amorphous Al2O3 with 7.2 OH/nm², reaction CHO2* + H2 → HCOOH + H* at a full inhibitor layer of HCOOH (bound by HCOOH + OH* → CHO2* + H2O; 4.5 per nm²), 1.11 nm² supercell, gas pressure 10 Pa | transition-state theory on optB88-vdW//r2SCAN+rVV10 (remark: r2SCAN+rVV10 missed its lab check on layers' densities and losses; one patch of a glass that a learned potential made; the slab has a lower form) | Arrhenius activation energy of the surface reaction starting from the adsorbed state at 250 °C: 1.47 eV | log10(k/s⁻¹) from the adsorbed state at 250 °C: -3.2 | common logarithm of the rate coefficient for the reverse process (per second) at 250 °C: 11.5 | Arrhenius activation energy for product desorption into the gas phase at 250 °C: 0.99 eV | log10[k_des(product) (s⁻¹)] at 250 °C: 7.5 | base-10 logarithm of the reactive sticking coefficient, 250 °C: -19.8
TiN(111), with a full layer of O in the places of the next N, and H on one O in three, reaction O-H* + HfCl4 → O-HfCl3* + HCl, 0.93 nm² cell, gas at 10 Pa | transition-state theory on r2SCAN+rVV10 (remark: this method missed its lab check on sticking probabilities; a higher saddle may lie on the way; includes a surface proton's move; other bonds change too) | Arrhenius activation energy of the surface reaction starting from the adsorbed state at 250 °C: 0.20 eV | log10 of the prefactor of the reaction from the adsorbed state in s⁻¹ at 250 °C: 12.5 | log10(k/s⁻¹) from the adsorbed state at 250 °C: 10.6
a-Si3N4 with 4.3 NH2/nm² and 4.3 NH/nm², reaction tBuCOOH → O2CtBu* + H* (by O-H scission, opening one of the surface's Si-N bonds; tBuCOOH = pivalic acid), 1.16 nm² supercell, gas pressure 10 Pa | transition-state theory on r2SCAN+rVV10 (remark: this method missed its lab check on sticking probabilities; its edge-sharing tetrahedra may be unusually reactive; one patch of a glass that a learned potential made; the slab has a lower form) | Arrhenius activation energy of the surface reaction starting from the adsorbed state at 250 °C: 0.46 eV | log10 of the prefactor of the reaction from the adsorbed state in s⁻¹ at 250 °C: 12.3 | log10(k/s⁻¹) from the adsorbed state at 250 °C: 7.9 | common logarithm of the rate coefficient for the reverse process (per second) at 250 °C: 4.8 | lg(rf / s⁻¹) per site, reverse reaction excluded, T = 250 °C: 3.9
amorphous HfO2 with 6.7 OH/nm², reaction [C4H10O3P]H* + HfI4 → [C4H10O3P]HfI3* + HI at a full inhibitor layer of butylphosphonic acid (bound by BuPO3H2 + OH* → PC4H10O3* + H2O; 3.3 per nm²), 1.19 nm² supercell, gas pressure 10 Pa | transition-state theory on rev-vdW-DF2//r2SCAN+rVV10 (remark: not checked against measurements; from a constrained structure, not a true saddle; one patch of a glass that a learned potential made; the top may be a constrained point on the way into the layer; with estimated vibrations) | Arrhenius activation energy of the surface reaction starting from the adsorbed state at 250 °C: 0.37 eV | log10(k/s⁻¹) from the adsorbed state at 250 °C: 8.5 | common logarithm of the rate coefficient for the reverse process (per second) at 250 °C: 8.4 | base-10 logarithm of the reactive sticking coefficient, 250 °C: -5.3
amorphous SiO2 with 4.1 OH per nm², reaction [C2H3O2]* + Ru(dmbd)(CO)3 → [C2H3O2]Ru(dmbd)(CO)2* + CO (Ru(dmbd)(CO)3 = tricarbonyl(2,3-dimethylbutadiene)ruthenium) at a full inhibitor layer of acetic acid (bound by AcOH + OH* → C2H3O2* + H2O; 3.4 per nm²), less one molecule per cell,, 1.45 nm² cell, gas at 10 Pa | transition-state theory on rev-vdW-DF2//r2SCAN+rVV10 (remark: not checked against measurements; an unconfirmed saddle; one patch of a glass that a learned potential made; the slab has a lower form; with estimated vibrations) | Arrhenius activation energy of the surface reaction starting from the adsorbed state at 250 °C: 1.70 eV | log10(k/s⁻¹) from the adsorbed state at 250 °C: -2.4 | common logarithm of the rate coefficient for the reverse process (per second) at 250 °C: 9.1 | base-10 logarithm of the reactive sticking coefficient, 250 °C: -15.7
bare Ru(0001), reaction Ru(cymene)(chd) → Ru(cymene)* + chd* (Ru(cymene)(chd) = (1,3-cyclohexadiene)(p-cymene)ruthenium) at a full inhibitor layer of (dimethylamino)trimethylsilane (bound by SiMe3(NMe2) → SiC5H14N* + ½ H2; 1.9 per nm²), less one molecule per cell,, 1.57 nm² cell, gas at 10 Pa | transition-state theory on r2SCAN+rVV10 (remark: not checked against measurements; a spectator ligand has slipped on or left its metal; an unconfirmed saddle; with estimated vibrations) | Arrhenius activation energy of the surface reaction starting from the adsorbed state at 250 °C: 1.63 eV | log10 of the prefactor of the reaction from the adsorbed state in s⁻¹ at 250 °C: 13.1 | log10(k/s⁻¹) from the adsorbed state at 250 °C: -2.6 | common logarithm of the rate coefficient for the reverse process (per second) at 250 °C: 1.6 | lg(rf / s⁻¹) per site, reverse reaction excluded, T = 250 °C: -2.6
bare Mo(110) surface, reaction Ru(EtCp)2 → C14H17Ru* + H* (by C-H scission; Ru(EtCp)2 = bis(ethylcyclopentadienyl)ruthenium) at a full inhibitor layer of ethanol (bound by EtOH → C2H5O* + ½ H2; 5.9 per nm²), less one molecule per cell,, 1.54 nm² supercell, gas pressure 10 Pa | transition-state theory on r2SCAN+rVV10 (remark: not checked against measurements; the reference layer relaxed to a lower form; with estimated vibrations) | Arrhenius activation energy of the surface reaction starting from the adsorbed state at 250 °C: 0.88 eV | log10 of the prefactor of the reaction from the adsorbed state in s⁻¹ at 250 °C: 12.9 | log10(k/s⁻¹) from the adsorbed state at 250 °C: 4.4 | common logarithm of the rate coefficient for the reverse process (per second) at 250 °C: 0.8 | base-10 logarithm of the reactive sticking coefficient, 250 °C: -7.9
bare W(110) surface, reaction Mo(CO)6 → Mo(CO)5* + CO* at a full inhibitor layer of acetylacetone (enol) (bound by Hacac → C5H7O2* + ½ H2; 2.7 per nm²), 1.48 nm² supercell, gas pressure 10 Pa | transition-state theory on rev-vdW-DF2//r2SCAN+rVV10 (remark: not checked against measurements; from a constrained structure, not a true saddle; other bonds change too; the inhibitors move aside, over an unknown barrier; the top may be a constrained point on the way into the layer; with estimated vibrations) | Arrhenius activation energy of the surface reaction starting from the adsorbed state at 250 °C: 2.18 eV | log10(k/s⁻¹) from the adsorbed state at 250 °C: -10.6 | common logarithm of the rate coefficient for the reverse process (per second) at 250 °C: -0.4 | lg(rf / s⁻¹) per site, reverse reaction excluded, T = 250 °C: -20.9
2×1 reconstruction of the Si0.5Ge0.5 (100) surface terminated with one chlorine per dimerized atom, reaction PCl3 → PCl2* + Cl* (opening one of the surface's Si-Ge bonds), 1.22 nm² supercell, gas pressure 10 Pa | transition-state theory on r2SCAN+rVV10 (remark: this method missed its lab check on sticking probabilities; one random arrangement of the alloy) | Arrhenius activation energy of the surface reaction starting from the adsorbed state at 250 °C: 2.05 eV | log10 of the prefactor of the reaction from the adsorbed state in s⁻¹ at 250 °C: 12.1 | log10(k/s⁻¹) from the adsorbed state at 250 °C: -7.7 | common logarithm of the rate coefficient for the reverse process (per second) at 250 °C: 3.1 | lg(rf / s⁻¹) per site, reverse reaction excluded, T = 250 °C: -17.5
bare Cu(111) surface, reaction MoOF4 → MoOF3* + F*, 0.88 nm² supercell, gas pressure 10 Pa | transition-state theory on r2SCAN+rVV10 (remark: this method missed its lab check on sticking probabilities; the saddle may be that of another motion) | Arrhenius activation energy of the surface reaction starting from the adsorbed state at 250 °C: 0.70 eV | log10 of the prefactor of the reaction from the adsorbed state in s⁻¹ at 250 °C: 12.7 | log10(k/s⁻¹) from the adsorbed state at 250 °C: 6.0 | common logarithm of the rate coefficient for the reverse process (per second) at 250 °C: 10.5 | lg(rf / s⁻¹) per site, reverse reaction excluded, T = 250 °C: 4.2
amorphous Ta2O5 with 4.7 OH/nm², reaction [C6H5N]H* + HfCl4 → [C6H5N]HfCl3* + HCl at a full inhibitor layer of aniline (bound by aniline + OH* → C6H6N* + H2O; 3.9 per nm²), 1.27 nm² supercell, gas pressure 10 Pa | transition-state theory on HSE06-D3(BJ)//r2SCAN+rVV10 (remark: not checked against measurements; one patch of a glass that a learned potential made; the slab has a lower form; with estimated vibrations) | Arrhenius activation energy of the surface reaction starting from the adsorbed state at 250 °C: 2.01 eV | log10(k/s⁻¹) from the adsorbed state at 250 °C: -6.3 | common logarithm of the rate coefficient for the reverse process (per second) at 250 °C: 10.2 | base-10 logarithm of the reactive sticking coefficient, 250 °C: -16.7